Simulation summary

Compound	Space group	Method	Result
tetragonal Sn3AlPt12	P4/mmm	r2SCAN	elastic constant (C11) 310 GPa; elastic constant (C12) 188 GPa; elastic constant (C13) 186 GPa; elastic constant (C33) 307 GPa; elastic constant (C44) 82.9 GPa; elastic constant (C66) 86.9 GPa
monoclinic Al2Sr3Ge4	C2/m	r2SCAN	elastic constant (C11) 81.2 GPa; elastic constant (C12) 33.5 GPa; elastic constant (C13) 13.9 GPa; elastic constant (C22) 96.1 GPa; elastic constant (C23) 34.4 GPa; elastic constant (C33) 93.2 GPa
CrVS4	P-6m2	r2SCAN+rVV10	elastic constant (C11) 170 GPa; elastic constant (C12) 41.5 GPa; elastic constant (C13) 9.0 GPa; elastic constant (C33) 44.6 GPa; elastic constant (C44) 11.1 GPa
monoclinic CsAgN2O6	C2/m	r2SCAN	elastic constant (C44) 7.3 GPa; elastic constant (C55) 2.4 GPa; elastic constant (C66) 5.0 GPa; elastic constant (C15) 4.0 GPa; elastic constant (C25) 1.1 GPa; elastic constant (C35) 1.8 GPa
monoclinic Sn4Mg7Sr3	C2/m	r2SCAN	elastic constant (C46) -4.4 GPa
trigonal Zr8C3Bi2N3	P-3m1	r2SCAN	elastic constant (C11) 293 GPa; elastic constant (C12) 106 GPa; elastic constant (C13) 123 GPa; elastic constant (C33) 247 GPa; elastic constant (C44) 88.7 GPa; elastic constant (C14) -1.9 GPa
B2S3	Cc	r2SCAN	elastic constant (C11) 153 GPa; elastic constant (C12) 34.9 GPa; elastic constant (C13) 36.4 GPa; elastic constant (C22) 161 GPa; elastic constant (C23) 42.3 GPa; elastic constant (C33) 257 GPa
monoclinic ordered Sb2Se1.5S1.5	P21/m	r2SCAN+rVV10	elastic constant (C46) -1.9 GPa